Simulation summary

- RbSc3Ti2N6 (P-3m1): DFT-r2SCAN average volume per atom 12 A^3/atom
- YZrNi2 (P21/m): DFT-r2SCAN formation energy per atom -0.4 eV per atom
- MgZnO2 (#166): HSEsol formation energy per atom -2.2 eV per atom
- W3Mo5 (Pmm2): DFT-r2SCAN compression modulus 290 GPa
- CsAuSiS3 (#12): r2SCAN+rVV10 net magnetization 0.0 Bohr magnetons per atom
- NdSc7Hf8N16 (R-3m), compare: mixture: LDA against the same mixture relaxed again LDA energy relative to the mixture of competing phases 32 meV/atom
- Mg2Pt4Si (P4/mmm), (113) surface: DFT-r2SCAN specific surface energy 1.5 J/m²
- Li7Cu(SO4)4·4H2O (#1): DFT-r2SCAN ρ_calc 2.28 g/cm3, E_compound − E_competing phases 16 meV/atom, crystal binding energy relative to isolated atoms 4.20 eV per atom